Simulation summary

Task: estimate the r²SCAN+rVV10 result for a zero-bias MIM junction of FE Hf0.5Zr0.5O2(001) (Pca2_1) with W(110) on both sides (8 cation planes thick, ordered alloy, bcc W strained to fit the film, abrupt single-domain model, polarization counted from cubic fluorite, with Hf in place of all the outermost cations at its top interface, polarized away from the top interface, at the interface that the polarization points toward) (remark: not checked against measurements).
Answer: areal density of O(film)–W(electrode) contacts 8.8 per nm², shortest contact distance between film O and electrode W atoms 2.02 Å, mean interfacial bond length between film O and electrode W 2.09 Å, areal density of Zr(film)–W(electrode) contacts 15.1 per nm², shortest contact distance between film Zr and electrode W atoms 2.82 Å and mean interfacial bond length between film Zr and electrode W 3.25 Å